electron-induced cleavage of a free CH<sub>3</sub>CHF<sub>2</sub> molecule into neutral CHF<sub>2</sub>, the CH<sub>3</sub>⁺ fragment ion and 2 outgoing electrons, parent molecule: 1,1-difluoroethane | PBE0-D3(BJ)//ωB97X-D3(BJ) | 0 K thermochemical limit for the reaction 13.97 eV
the gas-phase dissociative ionization e⁻ + ZrCl4(py) → ZrCl3(py) + Cl⁺ + 2 e⁻, py: pyridine | r2SCAN-D4//ωB97X-D3(BJ) (remark: not checked against measurements) | 0 K thermochemical limit for the reaction 17.62 eV
the gas-phase dissociative electron attachment e⁻ + AsClBr2 → AsBr2 + Cl⁻ | PBE0-D3(BJ)//ωB97X-D3(BJ) (remark: not checked against measurements) | 0 K thermochemical limit for the reaction -0.42 eV
gas-phase dissociative ionization e⁻ + HfF4(py) → HfF3(py) + F⁺ + 2 e⁻, py: pyridine | PBE0-D3(BJ)//ωB97X-D3(BJ) (remark: not checked against measurements) | 0 K thermochemical limit for the reaction 23.77 eV
gas-phase dissociative ionization e⁻ + HfCp(NMe2) → HfCp⁺ + NMe2 + 2 e⁻ | r2SCAN-D4//ωB97X-D3(BJ) (remark: not checked against measurements; a ground state's spin is unsure) | 0 K thermochemical limit for the reaction 9.66 eV
CF<sub>2</sub>CFO + F⁻ channel of DEA to gaseous CF<sub>3</sub>COF, parent molecule: trifluoroacetyl fluoride | r2SCAN-D4//ωB97X-D3(BJ) (remark: not checked against measurements) | 0 K thermochemical limit for the reaction 1.43 eV
electron-induced cleavage of a free NbO(NH<sub>2</sub>)<sub>2</sub> molecule into neutral NbO(NH<sub>2</sub>), the NH<sub>2</sub>⁺ fragment ion and 2 outgoing electrons | r2SCAN-D4//ωB97X-D3(BJ) (remark: not checked against measurements) | 0 K thermochemical limit for the reaction 15.48 eV
gas-phase EI fragmentation CrI<sub>3</sub> + e⁻ → [CrI<sub>2</sub>]⁺ (rearrangement ion) + I + 2e⁻ | B2GP-PLYP-D3(BJ)//ωB97X-D3(BJ) (remark: not checked against measurements; includes a large, rough spin-orbit shift; spin-contaminated) | 0 K thermochemical limit for the reaction 10.69 eV
gas-phase dissociative ionization e⁻ + iBu → iPr⁺ + CH2 + 2 e⁻, parent molecule: isobutyl radical | PBE0-D3(BJ)//ωB97X-D3(BJ) (remark: not checked against measurements) | 0 K thermochemical limit for the reaction 11.39 eV
gas-phase dissociative electron attachment e⁻ + InMe → In⁻ + CH3 | CCSD(T)//ωB97X-D3(BJ) (remark: not checked against measurements; an atom's spin-orbit lowering may be too small) | 0 K thermochemical limit for the reaction 1.90 eV
gas-phase dissociative electron attachment e⁻ + SbH(NHMe)2 → SbH(NHMe)⁻ + NHMe | CCSD(T)//ωB97X-D3(BJ) (remark: not checked against measurements) | 0 K thermochemical limit for the reaction 1.37 eV
gas-phase dissociative electron attachment e⁻ + GeMe(OH)3 → GeMe(OH)2⁻ + OH | CCSD(T)//ωB97X-D3(BJ) (remark: not checked against measurements) | 0 K thermochemical limit for the reaction 2.78 eV